Simulation summary

formula	space group	system	functional	remark	result
scission of HCHO* into CH₂* and O* on the (011) face of IrSi terminated by Si (axes b < a < c)	-	-	rev-vdW-DF2	not checked against measurements	ΔE of reaction with adsorbates at infinite separation 0.39 eV
ferroelectric o-phase (Pca21) Hf₀.₅Zr₀.₅O₂ (111) layer between two grounded Ru (0001) contacts	-	6 cation planes thick, ordered alloy, hcp Ru strained to fit the film, abrupt single-domain model, polarization counted from cubic fluorite, polarized from bottom to top, with one O vacancy just above cation plane 5 from the bottom (by its place in the cubic fluorite), on a site that is threefold in the bulk, one per 45 Å², neutral cell	PBEsol on r2SCAN+rVV10 geometries	not checked against measurements	uncorrected vacancy formation energy referenced to O₂ at 0 K 5.09 eV
monoclinic (P21/c) HfO2 with Si on 6.25% of the cation sites, with the dopants filling adjacent cation planes in turn, normal to the polar phase's c axis	-	stress-free, Hf30Si2O64 cell	HSE06 hybrid DFT	not checked against measurements	computed bandgap energy (counting any defect levels) 5.82 eV
Al(C₂H₅)Cl* fragmentation step giving AlCl* + C₂H₅* on a CoAl(110) slab with an Al/Co mixed termination	-	-	rev-vdW-DF2	this method missed its lab check	reaction barrier measured from the adsorbed reactant 0.34 eV
amorphous Ta₂O₅ surface bearing 4.7 OH groups per nm²	-	reaction Ru(EtCp)2 → Ru(EtCp)* + EtCp* (Ru(EtCp)2 = bis(ethylcyclopentadienyl)ruthenium), 1.27 nm² cell	HSE06-D3(BJ)//r2SCAN+rVV10	r2SCAN+rVV10 missed its lab check on barriers; a lower path may exist; one patch of a glass that a learned potential made; the slab has a lower form	E_a from the adsorbed state 3.22 eV; apparent activation energy relative to the separated reactants 1.59 eV
NiAl	Pm-3m	self-supporting film (orientation (110), thickness 0.81 nm), 4 atomic layers, 300 K, current along [001]	PBEsol on rescaled r2SCAN geometries	not checked against measurements	ballistic conductance per unit width for a Fermi level shift of -0.2 eV 11.0 G₀/nm; ballistic conductance per unit width for a Fermi level shift of -0.1 eV 11.0 G₀/nm; ballistic conductance per unit width for a Fermi level shift of +0.1 eV 10.2 G₀/nm; ballistic conductance per unit width for a Fermi level shift of +0.2 eV 10.0 G₀/nm
reaction Ir(MeCp)(chd)* + O* → Ir(cyclo[C(CH2)CHCHCHCH])(chd)* + OH* on Ir(111) precovered with 5.0 O per nm²	-	1.61 nm² cell, chd: 1,3-cyclohexadiene	harmonic transition-state theory on rev-vdW-DF2	this method missed its lab check on clean surfaces' barriers; may be too fast, as any rise to the separated fragments isn't counted	common logarithm of the rate constant of the forward reaction in s⁻¹ per site, at 200 °C and unit coverages 0.4; common logarithm of the rate constant of the forward reaction in s⁻¹ per site, at 300 °C and unit coverages 2.5; common logarithm of the rate constant of the forward reaction in s⁻¹ per site, at 400 °C and unit coverages 3.9
elementary reaction Ta(NH₂)Cl₅* + H* → Ta(NH₂)Cl₄* + HCl* on ε-TaN(10-11) with N termination	-	-	r2SCAN+rVV10//rev-vdW-DF2	the same calculation in rev-vdW-DF2 missed its lab check; only an estimate, as no saddle converged; a reactant or product has no intact minimum	E_act vs. separately adsorbed reactants 3.71 eV